Computed values

Ba2HgSb2 in Cmc21, neutral Hg-on-Ba antisite (7-fold site), 30-atom cell by r2SCAN meta-GGA => average displacement of first-nearest-neighbor atoms away from the defect site -0.125 Å, maximum atomic displacement in the host lattice 0.612 Å
Au1 Pd2 Sc5 in I4/mcm, Hf<sub>Sc</sub> defect (12-fold site), substituted fraction x = 1/20 by HSE12s => density of states within about 0.4 eV of the Fermi energy 0.762 states/eV per atom
C1 N5 Nb4 Ti2 in P1 by r²SCAN+D3(BJ) => density of states within about 0.4 eV of the Fermi energy 0.413 states/eV per atom
Rh1 Si2 in C2/m, Pd<sub>Rh</sub> defect (site 2 of 2), substituted fraction x = 1/12 by HSE06 hybrid DFT (remark: doubtful) => density of states within about 0.4 eV of the Fermi energy 0.184 states/eV per atom
Ca2 Pt1 Rh3 Sn4 in P-4m2, Pt<sub>Rh</sub><sup>×</sup> defect (4-fold site), 30-atom supercell by r2SCAN meta-GGA => density of states within about 0.4 eV of the Fermi energy 0.549 states/eV per atom
Hf2 Se10 V2 Zr1 in C2/m, P<sub>Se</sub> defect (next to 2 Hf and 1 V), 5% P-doped by HSE06+D3(BJ) => highest spin magnetic moment among all atomic sites 1.811 Bohr magnetons
In1 La1 Pd1 Pt1(10-10) slab in P6<sub>3</sub>mc, slab thickness = 12.0 Å by r2SCAN meta-GGA => electron work function 3.3 eV
Ge4 S2 Se3 Sn1(11-20) slab in R3m, slab thickness = 7.8 Å by HISS (remark: doubtful: the cells may differ in a second way, such as a distortion that only some of them made, so their differences needn't come from the stated change) => calculated E<sub>g</sub>^dir 1.539 eV